First-principles data

## pristine Si(100) in the p(2×2) buckled-dimer reconstruction after an uptake of 3.4 Cl atoms nm⁻², recoil ejection of SiCl from the surface, SiCl group with 3 Si–Si bonds to the solid and its Si at 1.94 Å below the outermost atom, launched as a whole with 9.252 eV along the outward normal, 1.18 nm² surface cell, T = 0 K, single trajectory
r2SCAN molecular dynamics results
magnetic moment enclosed by the atom-centred spheres of the SiCl at a simulation time of 119.84 fs: 0.22 μB
magnetic moment enclosed by the atom-centred spheres of the SiCl at a simulation time of 157.23 fs: 0.29 μB